| compound | symmetry | system | method | result |
|---|---|---|---|---|
| Cs2SnF4I2 | I4/mmm | - | HSEsol | computed smallest direct gap 3.868 eV |
| monoclinic Bi3Ga2AlCd3Te3 | Cm, No. 8 | Cm-type order, 56% pairs of dissimilar atoms | r²SCAN | density 6.224 g/cm³; mean distance to the nearest neighbour 2.739 Å; lattice constant a 15.28 Å; lattice constant b 13.67 Å; lattice constant c 7.850 Å; β of the conventional cell 100.0 ° |
| Sr2AgBi | P4/mmm | started as P4/mmm (form 2) | r²SCAN | computed band gap 0.00 eV |
| PbSiGe2 | Amm2 | on the lattice of SnSiGe2 | HSE | computed band gap 0.00 eV |
| monoclinic AgPtO2 | P2/m, No. 10 | - | r²SCAN | volume 13.6 Å³/atom |
| monoclinic Ru5Rh3 | P2/m, No. 10 | P = 4 GPa | r²SCAN | longest distance from Ru to its first shell of neighbours 2.684 Å; change in volume -1.221 % |
| AlB2-type yttrium disilicide | - | strained +1.12% in shear between [1-100] and [11-20] | GGA-PBEsol | density of states within about 0.2 eV of the Fermi level 0.580 states/eV per atom; mean Fermi velocity 6.920 10⁵ m/s |
| hexagonal Ni3LuSi2 | P6/mmm, No. 191 | - | MGGAC | density of states within about 0.2 eV of the Fermi level 0.617 states/eV per atom |